We ran DFT-r2SCAN on AuCuIn4 [P4/mmm] (-0.5% biaxial strain in the (110) plane) and found that its lattice parameter along the a axis is 4.535 Å, its unit cell dimension c is 6.475 Å, its volumetric mass density is 8.976 g/cm^3, its average nearest-neighbor distance is 2.756 Å, its smallest first-neighbour distance of gold is 2.832 Å and its d_max from Au to its first coordination shell is 2.832 Å.

When Fe8Ga [I4/mmm] is calculated with DFT-r2SCAN, the density of states N(E) averaged over approximately E_F ± 0.2 eV is 0.564 states/eV per atom, the spin polarization near the Fermi level is -41.72 % and the maximum local spin moment is 2.772 μB.

We ran PET-OMat-S (machine-learned potential) on Cs2NaTaTe2Se2 [C2] and found that its volume per atom is 41.2 Å3/atom.

When TaRh2 [Cmmm] is calculated with DFT-r2SCAN, the lattice parameter along the a axis is 3.912 Å, the b-axis lattice constant is 11.99 Å, the unit cell dimension c is 3.808 Å, the volumetric mass density is 14.38 g/cm^3 and the average nearest-neighbor distance is 2.686 Å.